DFT results

tetragonal Ag2AuSn (I-4m2) | DFT-r2SCAN | mean Ag Bader volume 17.5 Å3 | mean Au Bader volume 21.5 Å3 | mean Sn Bader volume 19.4 Å3
K2DyHoSe4 (P2/m) | r²SCAN+rVV10 | mean K Bader volume 21.1 Å3 | mean Dy Bader volume 16.5 Å3 | mean Ho Bader volume 16.1 Å3 | mean Se Bader volume 37.8 Å3
monoclinic Cd5Mn3Cl16 (Cm) | r²SCAN+U+rVV10 | mean Cd Bader volume 15.7 Å3 | mean Mn Bader volume 11.3 Å3 | mean Cl Bader volume 29.1 Å3
orthorhombic SrAgIn (Pnma) | DFT-r2SCAN | mean Sr Bader volume 20.9 Å3 | mean Ag Bader volume 29.8 Å3 | mean In Bader volume 30.7 Å3
monoclinic Ba3RhAu (P2_1/m) | DFT-r2SCAN | mean Ba Bader volume 35.0 Å3 | mean Rh Bader volume 31.4 Å3 | mean Au Bader volume 47.3 Å3
monoclinic CaCoP4O12 (C2/c) | r²SCAN+U | mean Ca Bader volume 11.8 Å3 | mean Co Bader volume 9.2 Å3 | mean P Bader volume 2.9 Å3 | mean O Bader volume 16.3 Å3
monoclinic Cs4PdP2Se8 (P2_1/c) | r²SCAN+rVV10 | mean Cs Bader volume 38.3 Å3 | mean Pd Bader volume 20.4 Å3 | mean P Bader volume 14.9 Å3 | mean Se Bader volume 36.8 Å3
triclinic C15H14O4 (P-1) | r²SCAN+rVV10 | mean C Bader volume 10.0 Å3 | mean H Bader volume 5.5 Å3 | mean O Bader volume 17.9 Å3
W2MoTe2Se4 (P3m1) | r²SCAN+rVV10 | mean W Bader volume 15.3 Å3 | mean Mo Bader volume 14.2 Å3 | mean Te Bader volume 29.6 Å3 | mean Se Bader volume 25.5 Å3
SmRh3C (Pm-3m) | DFT-r2SCAN | mean Sm Bader volume 15.6 Å3 | mean Rh Bader volume 16.5 Å3 | mean C Bader volume 7.9 Å3
trigonal KNaUF6 (P-3) | r²SCAN+U | mean K Bader volume 18.4 Å3 | mean Na Bader volume 8.8 Å3 | mean U Bader volume 15.0 Å3 | mean F Bader volume 14.4 Å3
Sc2CoRh5B2 (P4/mbm) | DFT-r2SCAN | mean Sc Bader volume 9.7 Å3 | mean Co Bader volume 11.6 Å3 | mean Rh Bader volume 16.9 Å3 | mean B Bader volume 7.4 Å3
rhombohedral CaCuZnAl (R3m) | DFT-r2SCAN | mean Ca Bader volume 15.5 Å3 | mean Cu Bader volume 24.7 Å3 | mean Zn Bader volume 24.7 Å3 | mean Al Bader volume 15.3 Å3
AgPb2PaS5 (Cmc21) | r²SCAN+rVV10 | mean Ag Bader volume 20.3 Å3 | mean Pb Bader volume 25.1 Å3 | mean Pa Bader volume 18.6 Å3 | mean S Bader volume 26.8 Å3
MgBi2 (Cmcm) | r²SCAN+rVV10 | mean Mg Bader volume 8.3 Å3 | mean Bi Bader volume 38.2 Å3
Na6AuBr8 (I4/mmm) | r²SCAN+rVV10 | mean Na Bader volume 9.4 Å3 | mean Au Bader volume 21.9 Å3 | mean Br Bader volume 40.1 Å3
monoclinic Ni5Ge (C2/m) | DFT-r2SCAN | mean Ni Bader volume 10.6 Å3 | mean Ge Bader volume 12.3 Å3
Rh2Pd3Pt2 (P-1) | DFT-r2SCAN | mean Rh Bader volume 14.2 Å3 | mean Pd Bader volume 14.2 Å3 | mean Pt Bader volume 16.3 Å3
Sc4Mg3Co2 (P2/m) | DFT-r2SCAN | mean Sc Bader volume 15.0 Å3 | mean Mg Bader volume 21.2 Å3 | mean Co Bader volume 30.3 Å3
monoclinic Ca3CmTi4O12 (Pm) | r²SCAN+U | mean Ca Bader volume 11.4 Å3 | mean Bader volume per curium atom 16.0 Å3 | mean Ti Bader volume 6.9 Å3 | mean O Bader volume 12.5 Å3
tetragonal TaAu4 (I4/mmm) | DFT-r2SCAN | mean Ta Bader volume 14.1 Å3 | mean Au Bader volume 18.3 Å3
tetragonal MgFe(SeO4)2 (I-4m2) | r²SCAN+U | mean Mg Bader volume 5.0 Å3 | mean Fe Bader volume 9.4 Å3 | mean Se Bader volume 7.9 Å3 | mean O Bader volume 13.7 Å3
tetragonal NaAg2LuF8 (I422) | DFT-r2SCAN | mean Na Bader volume 8.1 Å3 | mean Ag Bader volume 15.5 Å3 | mean Lu Bader volume 11.3 Å3 | mean F Bader volume 13.5 Å3
orthorhombic Zr2Co2Zn (Immm) | DFT-r2SCAN | mean Zr Bader volume 14.8 Å3 | mean Co Bader volume 17.0 Å3 | mean Zn Bader volume 15.6 Å3